According to PBEsol, Sr4AlGa3O10 (Fmm2) (remark: doubtful) has an orientationally averaged effective hole mass (harmonic average) of 1.441 m₀.
At the N12 level, Na2TlInBr4 (P2/m) shows an orientationally averaged effective hole mass (harmonic average) of 0.859 m₀, a GH of 8.01 GPa, an E_VRH of 21.01 GPa, a Hill-averaged Poisson ratio of 0.313 and a longitudinal wave velocity of the polycrystalline aggregate of 2.546 km s⁻¹.
At the r²SCAN+D4 level, K4Na2Li2TeSe3 (Fmm2) (remark: doubtful) shows an orientationally averaged effective hole mass (harmonic average) of 0.907 m₀.
According to optB88-vdW, KZnAuSe2 (Cmme) (remark: doubtful) has an orientationally averaged effective hole mass (harmonic average) of 0.415 m₀.
According to SCAN+rVV10, BeAg2GeSe4 (I-4) has an orientationally averaged effective hole mass (harmonic average) of 0.305 m₀.
According to TASK, Sr4ZnCdP2As2 (Pm) has an orientationally averaged effective hole mass (harmonic average) of 0.287 m₀.
At the vdW-DF3-opt1 level, CdMg2ZnSeTe3 (Amm2) shows an orientationally averaged effective hole mass (harmonic average) of 0.288 m₀.
At the r²SCAN+D3(BJ) level, Al4Se3SCl4 (P3m1) (remark: doubtful) shows an orientationally averaged effective hole mass (harmonic average) of 1.292 m₀.